CaH2O2 in P-3m1, No. 164, neutral calcium self-interstitial (Ca_{i}), 70-atom supercell | HSE06 (remark: doubtful: the moment doesn't fit the electron count, so bands are partly filled on this k-mesh) | calculated widest gap in the density of states around EF 5.224 eV | calculated occupied-unoccupied gap 0.000 eV | cell spin magnetic moment 1.25 μ_B | maximum local spin moment 0.114 μ_B
Rb2CaCdF6 in Fm-3m, neutral He interstitial, 40-atom cell | HSE06 | calculated widest gap in the density of states around EF 7.251 eV | calculated occupied-unoccupied gap 7.251 eV